DFT results

Crystal; Symmetry; Case; Functional; Largest atomic spin magnetic moment [Bohr magnetons]
GeSi5N8; Pm; In substituting for Si (site 4 of 5), 1 in 10; mBJ; 0.381
rutile vanadium(IV) oxide; -; (001)-oriented surface, 5.6 Å thick layer; HSE; 1.042
Na4MnFeCl8; P2/m, monoclinic; -; GGA-PBEsol; 4.325
MnVBi2; P-3m1, trigonal; (11-20)-oriented surface, 4.2 Å thick layer; GGA-PBE; 3.748